Calculated properties

In the lab, undoped CaF2 (Fm-3m) shows a band gap of 12.2 eV.
Q: What does DFT-HSE06 give for an O-on-F substitution (OF) in CaF₂ (I4/mmm, #139) (25% O doping, -2% biaxial strain in the (001) plane)?
A: The calculated maximum bandgap in the neighbourhood of the Fermi energy is 5.995 eV, the calculated highest occupied to lowest unoccupied eigenvalue gap is 0.000 eV, the cell spin magnetic moment is 1 μ_B and the maximum atom-resolved spin moment is 0.759 μ_B.

Q: What does DFT-PBEsol give for a (101̄0)-oriented surface of NiAs-type PtBi (7.6 Å thick film)?
A: The surface energy per unit area is 0.76 J m-2.